{"formula": "TiZrHfN", "sg": "Cm", "case": "1/1 superlattice", "xc": "DFT-r2SCAN", "density [g/cm^3]": 8.388, "mean nearest-neighbour distance [Å]": 2.182, "cell parameter a [Å]": 16.29, "lattice parameter b [Å]": 3.174, "lattice parameter c [Å]": 5.079, "conventional unit-cell parameter β [°]": 90.49}
{"formula": "CuLiGeSe3", "sg": "P1", "case": "2/2 superlattice", "xc": "DFT-PBEsol", "density [g/cm^3]": 4.752, "mean nearest-neighbour distance [Å]": 2.387, "cell parameter a [Å]": 6.804, "lattice parameter b [Å]": 6.882, "lattice parameter c [Å]": 13.32, "avg. distance from Cu to its 4 NNs [Å]": 2.398}
{"formula": "MoCr2", "sg": "Fd-3m", "xc": "DFT-r2SCAN", "density [g/cm^3]": 8.611, "mean nearest-neighbour distance [Å]": 2.526, "cell parameter a [Å]": 6.757, "avg. distance from Mo to its 16 NNs [Å]": 2.832}
{"formula": "Cu2Sc", "sg": "Imma", "xc": "DFT-PBEsol", "density [g/cm^3]": 6.348, "mean nearest-neighbour distance [Å]": 2.504, "cell parameter a [Å]": 4.146, "lattice parameter b [Å]": 6.182, "lattice parameter c [Å]": 7.024, "avg. distance from Sc to its 16 NNs [Å]": 2.981}
{"formula": "VPdIr4", "sg": "C2/m", "xc": "DFT-r2SCAN", "density [g/cm^3]": 18.24, "mean nearest-neighbour distance [Å]": 2.697, "cell parameter a [Å]": 4.672, "lattice parameter b [Å]": 8.154, "lattice parameter c [Å]": 4.675, "conventional unit-cell parameter β [°]": 108.8}
{"formula": "cubic SrGeO3", "xc": "DFT-r2SCAN", "density [g/cm^3]": 6.255, "mean nearest-neighbour distance [Å]": 2.063, "cell parameter a [Å]": 3.809, "avg. distance from Ge to its 6 NNs [Å]": 1.905, "measured": "SrGeO3 (triclinic, P-1): density = 4.47 g/cm³ (direct density measurement)"}
{"formula": "A15 Mo3Ge", "sg": "Pm-3n", "xc": "DFT-r2SCAN", "density [g/cm^3]": 9.972, "mean nearest-neighbour distance [Å]": 2.539, "cell parameter a [Å]": 4.933, "avg. distance from Mo to its 14 NNs [Å]": 2.867, "measured": "density = 9.7 g/cm³ (cubic), a = 4.93 Å (cubic)"}
{"formula": "ordered Hf1.5Zr1.5Ru2Ir", "sg": "Pmma", "case": "2/2 superlattice", "xc": "DFT-r2SCAN", "density [g/cm^3]": 12.79, "mean nearest-neighbour distance [Å]": 2.770, "cell parameter a [Å]": 4.615, "lattice parameter b [Å]": 9.615, "lattice parameter c [Å]": 9.349, "avg. distance from Hf to its 8 NNs [Å]": 2.795}
{"formula": "Ba2H2O2BrCl", "sg": "P3m1", "case": "2 + 2 superlattice", "xc": "DFT-HSE06", "density [g/cm^3]": 3.831, "mean nearest-neighbour distance [Å]": 1.915, "cell parameter a [Å]": 4.462, "lattice parameter c [Å]": 21.32, "avg. distance from Br to its 13 NNs [Å]": 3.490, "avg. distance from Cl to its 13 NNs [Å]": 3.370}
{"formula": "LaCN2Br", "sg": "P21/m", "xc": "DFT-r2SCAN", "density [g/cm^3]": 5.057, "mean nearest-neighbour distance [Å]": 1.886, "cell parameter a [Å]": 5.397, "lattice parameter b [Å]": 4.082, "lattice parameter c [Å]": 7.831, "conventional unit-cell parameter β [°]": 99.86}
{"formula": "Mg2SrGe2", "sg": "I4/mmm", "xc": "DFT-r2SCAN", "density [g/cm^3]": 4.015, "mean nearest-neighbour distance [Å]": 2.822, "cell parameter a [Å]": 4.514, "lattice parameter c [Å]": 11.43, "avg. distance from Ge to its 5 NNs [Å]": 2.714}
{"formula": "Bi2Eu2Yb2O", "sg": "I4/mmm", "case": "1/1 superlattice", "xc": "DFT-PBEsol", "density [g/cm^3]": 10.04, "mean nearest-neighbour distance [Å]": 2.693, "cell parameter a [Å]": 4.661, "lattice parameter c [Å]": 16.51, "mean Eu NN distance [Å]": 2.683, "mean Yb NN distance [Å]": 2.331}